DFT-PBEsol gives AgCu3 (P-6m2) a volume of 12.9 Å³ per atom.

GFN1-xTB (tight binding) predicts that ordered Sn0.25Si0.375Ge0.375 (Pm) has a volume of 25.1 Å³ per atom.

TM predicts that RhKTe2 (R-3m) has a volume of 27.5 Å³ per atom.

DFT-PBEsol gives thortveitite-type scandium digermanate (-1.5% biaxial strain in the (100) plane) a volume of 12.2 Å³ per atom.

TPSS predicts that CaYCuAg (F-43m) has a volume of 22.5 Å³ per atom.

vdW-DF3-opt1 predicts that IrPdGe (P6_3mc) has a volume of 15.0 Å³ per atom.

DFT (r2SCAN) predicts that CaC2N2Se2 (C2/c) (+2.4% uniaxial strain along [010]) has a volume of 19.0 Å³ per atom.

DFT-PBEsol predicts that Zn2CoY3 (P4/mmm) has a volume of 20.5 Å³ per atom.